Calculated properties

| crystal | system | theory | remark | result |
|---|---|---|---|---|
| hexagonal ZnO (P63mc) with Re substituting for 2.78% of the Zn atoms (1.2×10²¹ cm⁻³) | periodic neutral doping, host r2SCAN lattice, site symmetry 1, without spin-orbit coupling | r²SCAN | not checked against measurements; another form is close in energy, and other methods may prefer it | shift of the valence band edge on doping (aligned at the host's cores) -0.055 eV; spectral weight kept by the valence band edge 81 %; share of the valence band edge on Re 0.7 %; spin splitting of the valence band edge (minority minus majority) 0.020 eV |
| rutile GeO2:Mo (P42/mnm) with Mo_Ge on 6.25% of Ge sites, 2.2×10²¹ cm⁻³ | periodically repeated neutral dopants, lattice constants fixed at the undoped r2SCAN values, no SOC | TASK on r2SCAN geometries | not checked against measurements | shift of the valence band edge on doping (aligned at the host's cores) -0.039 eV; spectral weight kept by the valence band edge 99 %; share of the valence band edge on Mo 0.2 %; spin splitting of the valence band edge (minority minus majority) 0.005 eV; shift of the conduction band edge on doping (aligned at the host's cores) 0.270 eV; spectral weight kept by the conduction band edge 90 % |
| 2H-WS2:F (P63/mmc, [F] = 3.7×10²⁰ cm⁻³, 1% of S sites) | bulk layered crystal, periodic neutral dopants, undoped r2SCAN+rVV10 lattice, site symmetry m, no SOC | TASK on r2SCAN+rVV10 geometries | not checked against measurements; another form is close in energy, and other methods may prefer it | shift of the valence band edge on doping (aligned at the host's cores) -0.005 eV; spectral weight kept by the valence band edge 99 %; share of the valence band edge on F 0.1 %; spin splitting of the valence band edge (minority minus majority) 0.011 eV; shift of the conduction band edge on doping (aligned at the host's cores) -0.021 eV; spectral weight kept by the conduction band edge 63 % |
| F-43m InP containing 6.1×10²⁰ cm⁻³ of Ca_In defects (3.12% of In sites) | ordered neutral dopants, r2SCAN+rVV10 lattice parameters of the pristine host, spin-orbit coupling neglected | TASK on r2SCAN geometries | not checked against measurements | shift of the valence band edge on doping (aligned at the host's cores) 0.029 eV; spectral weight kept by the valence band edge 96 %; share of the valence band edge on Ca 1.6 %; shift of the conduction band edge on doping (aligned at the host's cores) 0.077 eV; spectral weight kept by the conduction band edge 92 %; share of the conduction band edge on Ca 0.0 % |
| F-43m InSb containing 4.5×10²⁰ cm⁻³ of Si_Sb defects (3.12% of Sb sites) | ordered neutral dopants, r2SCAN+rVV10 lattice parameters of the pristine host, spin-orbit coupling neglected | TASK on r2SCAN geometries | not checked against measurements | shift of the valence band edge on doping (aligned at the host's cores) 0.046 eV; spectral weight kept by the valence band edge 99 %; share of the valence band edge on Si 1.5 %; shift of the conduction band edge on doping (aligned at the host's cores) 0.056 eV; spectral weight kept by the conduction band edge 100 %; share of the conduction band edge on Si 1.4 % |
| γ-InSe (R3m) with Cl on 2% of the Se sites (3.4×10²⁰ cm⁻³) | bulk layered crystal, periodic array of neutral dopants, site beside 3 In (in its layer's upper half, along z), at the undoped r2SCAN+rVV10 lattice, no spin-orbit coupling | LAK on r2SCAN+rVV10 geometries | not checked against measurements | shift of the valence band edge on doping (aligned at the host's cores) -0.036 eV; spectral weight kept by the valence band edge 98 %; share of the valence band edge on Cl 0.3 %; shift of the conduction band edge on doping (aligned at the host's cores) -0.066 eV; spectral weight kept by the conduction band edge 96 %; share of the conduction band edge on Cl 1.2 % |
| BP (F-43m) with 6.25% of the B atoms replaced by C (2.7×10²¹ cm⁻³) | periodically repeated neutral dopants, lattice constants fixed at the undoped r2SCAN values, no SOC | HSE06 on r2SCAN geometries | not checked against measurements | shift of the valence band edge on doping (aligned at the host's cores) -0.143 eV; spectral weight kept by the valence band edge 97 %; share of the valence band edge on C 2.2 %; shift of the conduction band edge on doping (aligned at the host's cores) -0.271 eV; spectral weight kept by the conduction band edge 89 %; share of the conduction band edge on C 6.6 % |
| F-43m AlAs containing 3.4×10²⁰ cm⁻³ of Sn_Al defects (1.56% of Al sites) | periodically repeated neutral dopants, lattice constants fixed at the undoped r2SCAN values, no SOC | LAK on r2SCAN geometries | not checked against measurements; its carriers are neither clearly free nor bound | shift of the valence band edge on doping (aligned at the host's cores) -0.016 eV; spectral weight kept by the valence band edge 99 %; share of the valence band edge on Sn 0.5 %; spin splitting of the valence band edge (minority minus majority) 0.001 eV; shift of the conduction band edge on doping (aligned at the host's cores) -0.025 eV; spectral weight kept by the conduction band edge 99 % |
| ZnTe (F-43m) with N on 1.56% of the Te sites (2.8×10²⁰ cm⁻³) | periodic array of neutral dopants, at the undoped r2SCAN+rVV10 lattice, no spin-orbit coupling | LAK on r2SCAN geometries | not checked against measurements | shift of the valence band edge on doping (aligned at the host's cores) -0.002 eV; spectral weight kept by the valence band edge 97 %; share of the valence band edge on N 0.8 % |